First-principles data

formula, symmetry, case, theory, result
Sn3C2Ge, P63mc, -, r2SCAN meta-GGA, cell length a 3.784 angstrom; c 19.19 angstrom; D_calc 6.317 g/cm³; average nearest-neighbor distance ⟨d_NN⟩ 2.270 angstrom; distance from tin to the closest atom in its first coordination shell 2.199 angstrom; longest Sn bond length in the first coordination shell 2.281 angstrom
ZrP2, Pnma, "under uniaxial strain of -1.5% in the [010] direction, other dimensions fixed", DFT-LDA, calculated bandgap energy 0.00 eV
ordered CuIn0.5Al0.5O2, C2/m, -, SevenNet-0+D3(BJ) (machine-learned potential), volume 12.0 Å3/atom
ordered Ba0.75Sr0.25, P63/mmc, -, r2SCAN meta-GGA, D(E) averaged from about 0.2 eV below to about 0.2 eV above E_F 1.540 states/eV per atom